First-principles data

According to HSE06, wurtzite Al₀.₆₇Sc₀.₃₃N co-doped with Ca (8.33% of cation sites) and Ti (8.33% of cation sites) (stress-free, Al₂₄Sc₁₆Ti₄Ca₄N₄₈ SQS supercell, one configuration) has an ε_⊥^S (static, E ⊥ c) of 10.22 and an ε_∥(0) for E ∥ c at fixed strain of 14.92. At the transition-state theory on ωB97M(2)//PBE0-D3(BJ) level, the gas-phase reaction Rh(iPr-amd)(chd) + NH3 → Rh(NH2)(chd) + HiPr-amd (chd: 1,3-cyclohexadiene, iPr-amd: N,N'-diisopropylacetamidinato) (remark: not checked against measurements; the saddle lies below the separated products; the barrier from the reactants' complex may be much higher) shows a log10 of the effective first-order rate constant in s⁻¹ for 100 Pa of coreactant at 300 °C of -1.5 and a log10 of the effective first-order rate constant in s⁻¹ for 100 Pa of coreactant at 400 °C of 0.2. At the PBEsol level, the band of the skeletal bend at Si bonded to C, two O and Si (mixed with the motion of the slab's own bonds; the 3rd highest in wavenumber of 3 such; one mode per cell) at the reacting site after the step Si-H* + SiPh(OMe)3 → Si-SiPh(OMe)2* + MeOH on Si(100)-(2×1)-H phase with all dimers doubly occupied as H–Si–Si–H (1.2 nm² surface cell) (remark: not checked against measurements; the product may have lower forms; less sure, as it couples to atoms that were held) shows an IR intensity per cell with the field normal to the surface of 0.2 km/mol. At the r²SCAN ΔSCF on r²SCAN+rVV10 geometries level, a C atom (in C4H13AlN; bonded to 3 H and C) of the adsorbed product of the step O-H* + AlH3(NEtMe2) → O-AlH2(NEtMe2)* + H2 on hydroxylated α-Al₂O₃(0001) slab carrying 15.3 bridging OH groups per square nanometer of surface (0.73 nm⁻² coverage) (remark: its lab check passed, but had no case like this; the product may have lower forms) shows a C 1s core ionization energy (relative to the vacuum level of the surface with no adsorbate, calibrated using one experimental peak) of 289.48 eV. According to DD-PBE0 on HSE06 geometries, a complex of a Ca substitutional on Al and a Si substitutional on Al in wurtzite AlN [P6₃mc, hexagonal] (charge +1, spin 1/2, about C1 symmetry, nucleus: Si with 4 N at 1.72 to 1.79 Å, part of the defect, 5.26 Å from the atom with the most spin) has a site spin magnetisation (Voronoi-cell integration) of 0.000 electrons. At the r²SCAN ΔSCF on r²SCAN+rVV10 geometries level, a C atom (bonded to 3 H and N; one of 3 alike) of intact adsorbed NMe3 on clean Co(0001) (1.19 nm⁻² coverage) (remark: not checked against measurements) shows a core-level C 1s binding-energy shift (relative to C bonded to 3 H and N in gaseous NMe3, after adding the adsorbate-free surface's work function) of -0.66 eV, an initial-state part of the C 1s shift (relative to C bonded to 3 H and N in gaseous NMe3, after adding the adsorbate-free surface's work function) of 1.66 eV and a final-state (screening) part of the C 1s shift (relative to C bonded to 3 H and N in gaseous NMe3, after adding the adsorbate-free surface's work function) of -2.32 eV. At the rev-vdW-DF2//r²SCAN+rVV10 level, Zr(NEtMe)4 adsorbed on α-cristobalite SiO2(101) with 4.9 F per nm² (adsorbed as the whole molecule, 0.61 per square nanometre) (remark: not checked against measurements) shows an electronic adsorption energy ΔE_ads, exothermic negative of -0.58 eV. According to G0W0@ωB97X-D3(BJ)//ωB97X-D3(BJ), gaseous BH3(NCMe) (name: (acetonitrile)trihydridoboron) (remark: not checked against measurements) has an E_B of occupied level 7 (numbered from the HOMO, degenerate levels grouped) of 26.1 eV and an E_B of occupied level 8 (numbered from the HOMO, degenerate levels grouped) of 30.6 eV. According to PBEsol on HSE06 geometries, Ti on Hf's site next to Zr on Hf's site in monoclinic HfO2 [P21/c] (charge +1, spin 1/2, about C1 symmetry, nucleus: Hf with 7 O at 2.03 to 2.27 Å, 2.27 Å from the atom with the most spin) (remark: hardly checked against measurements for such a metal; the isotropic part lacks core polarization) has a ¹⁷⁷Hf Fermi contact hyperfine interaction of -9.92 MHz and a ¹⁷⁷Hf anisotropic hyperfine parameter b (A∥ = a + 2b) of -0.33 MHz. According to PBEsol on HSE06 geometries, Co on Zr's site in monoclinic ZrO2 [P21/c] (charge +1, spin 2, about C1 symmetry, nucleus: O with 1 Co at 1.94 Å and 3 Zr at 2.23 to 2.35 Å, 1.94 Å from the atom with the most spin) (remark: a lower, rearranged state exists; the ground state is unsure; another electronic state than HSE06's) has an a_iso(¹⁷O) of -2.85 MHz, an axial component of the ¹⁷O hyperfine tensor, (A∥ − A_iso)/2 of 1.77 MHz, a C_Q(¹⁷O) of -4.09 MHz and a site spin magnetisation (Voronoi-cell integration) of 0.088 electrons. According to PBEsol on HSE06 geometries, a complex of a C-on-Si antisite defect and a vanadium substitutional on Si in 4H-SiC (4H polytype, charge -1, spin 1, on the quasi-cubic site of Si and the quasi-cubic site of Si, about C1 symmetry, nucleus: Si with 4 C at 1.85 to 1.91 Å, 3.17 Å from the atom with the most spin) has a site spin magnetisation (Voronoi-cell integration) of 0.011 electrons. At the HSE06 ΔSCF on r²SCAN+rVV10 geometries level, a Si atom (in C2H10N3Si; bonded to H and 2 N, and to N of the surface) of the adsorbed product of the step N-SiH(NMe2)2* + N2H4 → N-SiH(NMe2)(NHNH2)* + HNMe2 (earlier: SiH(NMe2)3 binds at N-H and loses NMe2 as HNMe2) on β-Si₃N₄(0001) (6.0 NH₂/nm², 6.0 NH/nm²) (0.67 nm⁻² coverage) (remark: its lab check passed, but had no case like this; the product may have lower forms) shows a Si 2p3/2 core ionization energy (relative to the vacuum level of the surface with no adsorbate, calibrated using one experimental peak) of 105.18 eV and a binding energy offset of the silicon 2p3/2 photoemission peak from the substrate's own peak of 0.50 eV.